Calculated properties

[RPBE//rev-vdW-DF2] Si3H8(a) → SiH3SiHSiH3(a) + H(a) on the Si-terminated (10-12) face of TaSi2 (remark: the barrier may be too low, as DFT didn't follow the whole path; it probably has a faster way to split): activation barrier from the adsorbed reactant = 0.32 eV, energy of the transition state relative to the gas-phase reactant = 0.23 eV
[RPBE//rev-vdW-DF2] CHOH_ad → HCO_ad + H_ad on δ-Ni2Si (100) (Ni-terminated, axes b < a < c): activation barrier from the adsorbed reactant = 0.49 eV
[RPBE//rev-vdW-DF2] CHCHCCH* → CHCCHC* + H* on Ir(211): activation barrier from the adsorbed reactant = 0.64 eV
[optB88-vdW//rev-vdW-DF2] CH3NCHO* → CH3NCO* + H* on Cu(111) (remark: the same calculation in rev-vdW-DF2 missed its lab check): activation barrier from the adsorbed reactant = 1.42 eV
[r2SCAN+rVV10//rev-vdW-DF2] SiHN(CH3)2* → SiN(CH3)2* + H* on Ru/Si-terminated RuSi(110) with the CsCl structure (remark: the same calculation in rev-vdW-DF2 missed its lab check): activation barrier from the adsorbed reactant = 0.36 eV
[RPBE//rev-vdW-DF2] the reaction Ni(Me-amd)* → Ni* + Me-amd* on Ni/Si-terminated NiSi(111), Me-amd: N,N'-dimethylacetamidinate: activation barrier from the adsorbed reactant = 0.72 eV
[r2SCAN+rVV10//rev-vdW-DF2] the reaction SiN(C(CH3)(NCH(CH3)2))(CH(CH3)2)* → iPr-amd* + Si* on Si-terminated NiSi2(111), iPr-amd: N,N'-diisopropylacetamidinate (remark: the same calculation in rev-vdW-DF2 missed its lab check): activation barrier from the adsorbed reactant = 1.14 eV
[rev-vdW-DF2] detachment of CH3C(CH)C(CH2)CH3 from the Ru adatom of Ru(CH3C(CH)C(CH2)CH3)* on Ru(10-11), with CH3C(CH)C(CH2)CH3 remaining on the surface (remark: this method missed its lab check): activation barrier from the adsorbed reactant = 0.36 eV
[rev-vdW-DF2] the reaction HCO* → CO* + H* on Mo(110) (remark: this method missed its lab check): activation barrier from the adsorbed reactant = 0.67 eV
[optB88-vdW//rev-vdW-DF2] dissociation step *SiH2OH → *SiH2 + *OH on the (110) facet of W (remark: the same calculation in rev-vdW-DF2 missed its lab check): activation barrier from the adsorbed reactant = 0.55 eV
[RPBE//rev-vdW-DF2] the reaction SiCl2OC(CH3)(CHC(CH3)(O))* → acac* + SiCl2* on Si-terminated PtSi(011) (axes b < a < c), acac: acetylacetonate (remark: the barrier may be far too high, as the path may not begin at the reactant's lowest pose): activation barrier from the adsorbed reactant = 1.61 eV
[r2SCAN+rVV10//rev-vdW-DF2] dissociation of I from adsorbed SiIOC(CH3)(CHC(CH3)(O)), leaving SiOC(CH3)(CHC(CH3)(O))* with I* also adsorbed, on the Si-terminated (111) facet of CoSi2 (remark: the same calculation in rev-vdW-DF2 missed its lab check): activation barrier from the adsorbed reactant = 0.73 eV